formula, symmetry, case, functional, remark, result
HfNi3, P63/mmc, "(0001) surface, 12.9 Å film", RPBE, doubtful: it includes the strain energy of another functional's geometry, E_surf 1.82 J m⁻²
SnGe2CSi8, #8, -, GFN1-xTB (tight binding), -, cell volume per atom 20.7 A^3/atom
Al6As3Sb2P, #8, -, PBE+D4, -, formation enthalpy -0.33 eV per atom
dicopper antimonide (Cu2Sb), -, "(001)-oriented film, with a thickness of about 12 Å", r2SCAN, -, density of electronic states g(E) within roughly 0.2 eV on either side of the Fermi level 0.368 states/eV per atom